Crystal  Symmetry  System  Functional  Remark  Result
NiMnCo4Fe6  C2/m  -  DFT-LDA  -  electronic DOS in a window of about ±0.4 eV centered on the Fermi energy 1.119 states/eV per atom; spin polarisation near the Fermi level -30.83 %; largest local spin magnetic moment μ_spin 2.608 Bohr magnetons
TiZr5N6  P-3m1  -  rMS-RPBEl  -  electronic DOS in a window of about ±0.4 eV centered on the Fermi energy 0.353 states/eV per atom
CuAu2  C2/m  -  BEEF-vdW  -  electronic DOS in a window of about ±0.4 eV centered on the Fermi energy 0.293 states/eV per atom
Rh3NiMn2Sc2  Fmmm  -  optB86b-vdW  -  electronic DOS in a window of about ±0.4 eV centered on the Fermi energy 0.510 states/eV per atom; spin polarisation near the Fermi level 6.79 %; largest local spin magnetic moment μ_spin 3.660 Bohr magnetons
Sc4HfZrCo6  I4/mmm  -  HSE06 hybrid DFT  -  electronic DOS in a window of about ±0.4 eV centered on the Fermi energy 0.374 states/eV per atom; spin polarisation near the Fermi level 16.25 %; largest local spin magnetic moment μ_spin 1.532 Bohr magnetons
CrWSi4  F222  -  r2SCAN meta-GGA  -  electronic DOS in a window of about ±0.4 eV centered on the Fermi energy 0.267 states/eV per atom; maximum zone-centre phonon frequency ω_max of the modelled cell 476.6 cm⁻¹
Ga4InAsN3Sb  Cm  -  HSE06 hybrid DFT  -  electronic DOS in a window of about ±0.4 eV centered on the Fermi energy 0.095 states/eV per atom
SnTi3  Cmcm  -  BEEF-vdW  -  electronic DOS in a window of about ±0.4 eV centered on the Fermi energy 1.215 states/eV per atom
Al3Ga2O8  C2/m  +2% equibiaxial strain in (010), other strain components zero  DFT-LDA  -  electronic DOS in a window of about ±0.4 eV centered on the Fermi energy 0.415 states/eV per atom
ZnCuMn3Hf  R3m  -  LAK  -  electronic DOS in a window of about ±0.4 eV centered on the Fermi energy 0.833 states/eV per atom
TaVO4  F222  -  r2SCAN meta-GGA  not the ground state  electronic DOS in a window of about ±0.4 eV centered on the Fermi energy 0.320 states/eV per atom; maximum zone-centre phonon frequency ω_max of the modelled cell 913.5 cm⁻¹; largest local spin magnetic moment μ_spin 1.570 Bohr magnetons
MgPd2Pt2  Immm  -  DFT (PBEsol)  doubtful: it relaxed to a cell whose proportions differ from the given one's by over 8%  electronic DOS in a window of about ±0.4 eV centered on the Fermi energy 0.957 states/eV per atom
In2La  Imma  -  r2SCAN meta-GGA  doubtful: the average over energy may be far from the value at the Fermi level itself, and can even change the other way  electronic DOS in a window of about ±0.4 eV centered on the Fermi energy 0.634 states/eV per atom
YSc5Se3S3  Cm  -  HSE06 hybrid DFT  -  electronic DOS in a window of about ±0.4 eV centered on the Fermi energy 0.211 states/eV per atom; enthalpy of mixing ΔH_mix from the R3m end members Sc2SeS and Y2SeS 20.43 meV atom⁻¹
Ru2Ni2Sr2Si3Ge  C2  -  DFT (PBEsol)  -  electronic DOS in a window of about ±0.4 eV centered on the Fermi energy 0.444 states/eV per atom; polycrystalline shear modulus in the Voigt-Reuss-Hill approximation 66.20 GPa; polycrystalline Young's modulus (Hill) 160.8 GPa; maximum zone-centre phonon frequency ω_max of the modelled cell 410.4 cm⁻¹; enthalpy of mixing ΔH_mix from the I-4m2 end members SrNiRuGe2 and SrNiRuSi2 -1.586 meV atom⁻¹; ν_VRH 0.214
NiCoTa  Imma  -  revTPSS  -  electronic DOS in a window of about ±0.4 eV centered on the Fermi energy 1.184 states/eV per atom
NiPt2Ag3Bi6  R-3  -  WC  -  electronic DOS in a window of about ±0.4 eV centered on the Fermi energy 0.393 states/eV per atom
Pd10NbTa  C2/m  -  r2SCAN meta-GGA  -  electronic DOS in a window of about ±0.4 eV centered on the Fermi energy 0.513 states/eV per atom
RuIrLa4Ca4  I4/mmm  -  HSE06 hybrid DFT  -  electronic DOS in a window of about ±0.4 eV centered on the Fermi energy 0.727 states/eV per atom; polycrystalline shear modulus in the Voigt-Reuss-Hill approximation 18.98 GPa; polycrystalline Young's modulus (Hill) 48.54 GPa; maximum zone-centre phonon frequency ω_max of the modelled cell 209.9 cm⁻¹; ν_VRH 0.279; longitudinal wave speed cL in a polycrystal 3.683 km/s
In3Ag3TeSe5  Cm  -  DFT-LDA  -  electronic DOS in a window of about ±0.4 eV centered on the Fermi energy 0.368 states/eV per atom; enthalpy of mixing ΔH_mix from the R-3m end members AgInSe2 and AgInTe2 7.550 meV atom⁻¹
Al3CuNiIr  P4mm  -  AM05  -  electronic DOS in a window of about ±0.4 eV centered on the Fermi energy 0.265 states/eV per atom
TaVZr2  R-3m  -  PBEsol+SOC  not the ground state  electronic DOS in a window of about ±0.4 eV centered on the Fermi energy 1.617 states/eV per atom; largest local spin magnetic moment μ_spin 1.524 Bohr magnetons; maximum absolute local orbital moment 0.055 Bohr magnetons
Al4Ga2N5As  Cm  -  DFT (PBEsol)  -  electronic DOS in a window of about ±0.4 eV centered on the Fermi energy 0.048 states/eV per atom; polycrystalline shear modulus in the Voigt-Reuss-Hill approximation 76.28 GPa; polycrystalline Young's modulus (Hill) 196.6 GPa; ν_VRH 0.289; Vickers hardness HV from an empirical formula 11.52 GPa; longitudinal wave speed cL in a polycrystal 7.644 km/s
V9Ti2Re  Cmmm  +3% biaxial strain in the (010) plane  r2SCAN meta-GGA  -  electronic DOS in a window of about ±0.4 eV centered on the Fermi energy 1.463 states/eV per atom; strain-induced change in total energy 14.00 meV atom⁻¹; avg. in-plane stress (+ = tension) 4.832 GPa
Zn4Ca2B4ON  Cmmm  -  HSE06 hybrid DFT  -  electronic DOS in a window of about ±0.4 eV centered on the Fermi energy 0.198 states/eV per atom
PtAg3Mg4Sb4  P-43m  -  HSE06 hybrid DFT  -  electronic DOS in a window of about ±0.4 eV centered on the Fermi energy 0.150 states/eV per atom
La2YFe3Si6  C2/m  -  MS0  -  electronic DOS in a window of about ±0.4 eV centered on the Fermi energy 0.712 states/eV per atom
InCuTe2  P-421m  on the lattice of ScCuTe2  r2SCAN meta-GGA  -  electronic DOS in a window of about ±0.4 eV centered on the Fermi energy 0.470 states/eV per atom; maximum zone-centre phonon frequency ω_max of the modelled cell 180.8 cm⁻¹
AlGa2N2As  P3m1  at 4 GPa  DFT (PBEsol)  -  electronic DOS in a window of about ±0.4 eV centered on the Fermi energy 0.144 states/eV per atom
Mo2MgO4  Fd-3m  -  WC  -  electronic DOS in a window of about ±0.4 eV centered on the Fermi energy 0.481 states/eV per atom
Sr2LaAl9  R-3m  on the lattice of Ca2LaAl9  OFR2  -  electronic DOS in a window of about ±0.4 eV centered on the Fermi energy 0.448 states/eV per atom
Sn3TiSe8  P2/m  +2.4% uniaxial strain parallel to [100]  HSEsol  -  electronic DOS in a window of about ±0.4 eV centered on the Fermi energy 0.162 states/eV per atom